optPBE-vdW gives Mn incorporated on the Ti sublattice in γ-TiCu (space group P4/nmm) (1 in 16) (remark: doubtful: it includes the strain energy of another functional's geometry) a substitution energy of 0.80 eV.
DFT-r2SCAN gives Cd incorporated on the In sublattice in LaZnIn intermetallic (space group P6_3mc) (1 in 8) a substitution energy of 0.81 eV.
DFT-PBEsol predicts that Cd substituting for Ag (next to 12 Ag) in NiAg7 (space group Fm-3m) (1 in 28) has a substitution energy of -0.21 eV.
N12 gives P incorporated on the S sublattice (next to 1 Cu and 3 In) in copper indium sulfide (CuInS2) (space group R3m) (1 in 14) a substitution energy of 0.26 eV.
BEEF-vdW predicts that Bi incorporated on the Sn sublattice (site 2 of 4) in Au6CuInSn8 intermetallic (space group P-3m1) (1 in 24) has a substitution energy of 0.19 eV.
DFT-HSE06 predicts that In incorporated on the Al sublattice (5-fold site) in CaPt4Al6 intermetallic (space group P-6m2) (1 in 18) has a substitution energy of 1.09 eV.
DFT (LDA) predicts that Zn substituting for Ga (site 1 of 2) in Sc3GaO6 (space group R-3) (1 in 4) (remark: doubtful: it includes the strain energy of another functional's geometry) has a substitution energy of 3.14 eV.
PET-MAD-S 1.6 (machine-learned potential) gives vanadium incorporated on the Ta sublattice (site 4 of 5) in Ta7Mo intermetallic (space group Pmmm) (1 in 28) a substitution energy of 0.13 eV.
HSE06+D3(BJ) predicts that Te substituting for Sb (site 2 of 2) in SbS2 (space group C2/m) (1 in 12) has a substitution energy of 2.03 eV.
MACE-MPA-0 (machine-learned potential) gives Ga substituting for Sn in MgAg2SnSe4 (space group I-4) (1 in 4) a substitution energy of -0.31 eV.
DFT-PBEsol predicts that S substituting for P (4-fold site) in Y2Ir4CuP3 (space group P-4m2) (1 in 12) has a substitution energy of 0.93 eV.
AM05 predicts that Cl incorporated on the Se sublattice in Cd2HgSeTe2 (space group Cmc2_1) (1 in 6) (remark: doubtful: it includes the strain energy of another functional's geometry) has a substitution energy of 0.31 eV.
DFT (LDA) gives S incorporated on the O sublattice (site 2 of 3) in bismuth gallium oxide (Bi3GaO6) (space group P2_1/c) (1 in 24) (remark: doubtful: it includes the strain energy of another functional's geometry) a substitution energy of 2.44 eV.
HSE06+D3(BJ) gives Sn incorporated on the Bi sublattice in platinum bismuth selenide (Pt2BiSe3) (space group R-3m) (1 in 4) a substitution energy of -0.23 eV.
DFT-PBEsol predicts that vanadium incorporated on the Sn sublattice in stannite-type Cu2HgSnS4 (1 in 4) has a substitution energy of -0.76 eV.
PET-OMat-S (machine-learned potential) predicts that Nb substituting for Hf (site 2 of 3) in Hf3Ti3C2N4 (space group P3m1) (1 in 12) has a substitution energy of 1.52 eV.